Computed values

crystal, symmetry, case, theory, remark, result
Bi5Nb3O15, Pnc2, -, r2SCAN+rVV10 and r2SCAN, -, mean ε∞ 5.60
AgCu2NbSe4, P-42m, -, r2SCAN+rVV10 and r2SCAN, signs depend on the cell's orientation, piezoelectric coefficient e14 -0.07 C/m²; piezoelectric coefficient e36 -0.10 C/m²
silver bismuth indium sulfide (AgBi2InS5), "Cmc2_1, no. 36", hole-type charge carriers, HSE06 + spin-orbit coupling, -, Seebeck coefficient α for a doping density of 1e+18/cm³ at room temperature 543 uV/K; Seebeck coefficient α for a doping density of 1e+19/cm³ at room temperature 347 uV/K; Seebeck coefficient α for a doping density of 1e+20/cm³ at room temperature 170 uV/K; Seebeck coefficient α for a doping density of 1e+21/cm³ at room temperature 49 uV/K
AlOF, Pnma, at 600 K, r²SCAN, -, frequency at 50% cumulative lattice thermal conductivity for 100 nm grains 133 1/cm; frequency at 90% cumulative lattice thermal conductivity for 100 nm grains 533 1/cm